monoclinic CdNa₂SiSe₂S₂ in C2; PET-OMAD-S (machine-learned potential); polycrystalline transverse sound velocity: 1.942 km s⁻¹; Debye characteristic temperature from elastic data: 230.8 K
orthorhombic RuCuNiPt in Imm2; r2SCAN meta-GGA; polycrystalline transverse sound velocity: 2.421 km s⁻¹; Debye characteristic temperature from elastic data: 346.4 K
monoclinic Al₂Hg₂AuAg₃Sc₈ in Cm; PET-MAD-S 1.6 (machine-learned potential); polycrystalline transverse sound velocity: 2.361 km s⁻¹; Debye characteristic temperature from elastic data: 288.1 K
tetragonal Sn₂HgCdNa₄Se₈ in P4̄2m; PET-OMAD-S (machine-learned potential); polycrystalline transverse sound velocity: 1.426 km s⁻¹; Debye characteristic temperature from elastic data: 163.8 K
Cu2Al2TeSeS2 in P1; PET-MAD-S 1.6+D3(BJ) (machine-learned potential); polycrystalline transverse sound velocity: 2.588 km s⁻¹; Debye characteristic temperature from elastic data: 313.5 K
orthorhombic NiZnMg₂O₄ in Cmmm; rigid-ion Morse (force field) (remark: not the ground state); polycrystalline transverse sound velocity: 4.508 km s⁻¹; Debye characteristic temperature from elastic data: 708.0 K
orthorhombic WTiZrSi₂ in Cmmm; r2SCAN meta-GGA; polycrystalline transverse sound velocity: 3.853 km s⁻¹; Debye characteristic temperature from elastic data: 505.6 K
monoclinic Mn₂LiNa₃Br₄Cl₄ in Pm; r2SCAN meta-GGA; polycrystalline transverse sound velocity: 1.958 km s⁻¹; Debye characteristic temperature from elastic data: 220.4 K